First-principles data

| crystal | case | method | remark | reaction energy of the ligand's uptake [eV] |
|---|---|---|---|---|
| fluorinated bixbyite In2O3(111), with 3.4 F per nm² | reaction In(Me2amd)2* + F* + H(Me2amd)(g) → In(Me2amd)3* + HF(g) (Me2amd = N,N'-dimethylacetamidinate) at a top In atom (originally bonded to 3 O and 3 F), 1.78 nm² cell | rev-vdW-DF2//r²SCAN+rVV10 | not checked against measurements; a state may be metastable | 1.46 |
| HfF4 (100) surface | reaction Hf* + F* + Al(CH3)3(g) → Hf(CH3)* + AlF(CH3)2(g) at a top Hf atom (originally bonded to 6 F), 1.52 nm² surface cell | RPBE//r²SCAN+rVV10 | not checked against measurements | 0.32 |
| Cu(111) with an adatom | reaction Cu(acac)* + Hacac(g) → Cu(acac)2* + 0.5 H2(g) at the added Cu atom (originally bonded to 3 Cu), 1.37 nm² cell | r²SCAN+rVV10 | not checked against measurements; crowded by its periodic images | -0.67 |
| bare β-Ga2O3(010) | reaction Ga* + Htfac(g) → Ga(tfac)* + H* (on O) (tfac = trifluoroacetylacetonate) at a top Ga atom (originally bonded to 3 O), 1.37 nm² cell | rev-vdW-DF2//r²SCAN+rVV10 | not checked against measurements; the surface is metastable, as it has a lower form | -2.76 |
| five-coordinate site of GaF3(01-12) | reaction Ga* + F* + HNMe2(g) → Ga(NMe2)* + HF(g) at a top Ga atom (originally bonded to 5 F), 2.01 nm² surface cell | HSE06-D3(BJ)//r²SCAN+rVV10 | not checked against measurements; a state may be metastable; a structure isn't fully relaxed; its electronic state is in doubt | 1.54 |
| ZnF2 (110) surface | reaction Zn(CH3)* + F* + Al(CH3)3(g) → Zn(CH3)2* + AlF(CH3)2(g) at a top Zn atom (originally bonded to 5 F), 1.65 nm² surface cell | r²SCAN+rVV10 | not checked against measurements; a state may be metastable | 0.78 |
| fluorinated anatase TiO2(101), with 10.3 F per nm² | reaction Ti(hfac)2* + F* + Hhfac(g) → Ti(hfac)3* + HF(g) at a top Ti atom (originally bonded to 4 O and 2 F), 1.16 nm² cell | HSE06-D3(BJ)//r²SCAN+rVV10 | not checked against measurements; a state may be metastable; crowded by its periodic images; the last uptake includes an O atom's return to its site | 0.49 |
| (0001) surface of fluorinated α-Al2O3, 10.2 F atoms/nm² | reaction AlI2* + F* + HI(g) → AlI3* + HF(g) at a top Al atom (originally bonded to 3 F and 3 O), restructured surface, 1.37 nm² supercell | r²SCAN+rVV10 | not checked against measurements; a state may be metastable; the starting site has a lower form; the surface has many rebuilt forms, and lower ones may exist | 1.53 |
| MgF2 (110) surface | reaction Mg(CH3)* + F* + CH4(g) → Mg(CH3)2* + HF(g) at a top Mg atom (originally bonded to 5 F), 1.58 nm² surface cell | r²SCAN+rVV10 | not checked against measurements; a state may be metastable | 3.64 |
| Rh(111) with an adatom | reaction Rh* + Hhfac(g) → Rh(hfac)* + 0.5 H2(g) at the added Rh atom (originally bonded to 3 Rh), 1.55 nm² cell | rev-vdW-DF2//r²SCAN+rVV10 | not checked against measurements; its electronic state is in doubt; r2SCAN+rVV10's magnetism here may be an artefact | -1.48 |
| non-crystalline HfOF2 | reaction Hf(CH3)* + F* + CH4(g) → Hf(CH3)2* + HF(g) at a top Hf atom (originally bonded to 6 F), 1.39 nm² surface cell | RPBE//r²SCAN+rVV10 | not checked against measurements; one site of one small amorphous model | 3.38 |
| non-crystalline AlOF | reaction AlH* + F* + H2(g) → AlH2* + HF(g) at a top Al atom (originally bonded to 4 F and 2 O), restructured surface, 1.39 nm² supercell | rev-vdW-DF2//r²SCAN+rVV10 | not checked against measurements; a state may be metastable; one site of one small amorphous model | 2.07 |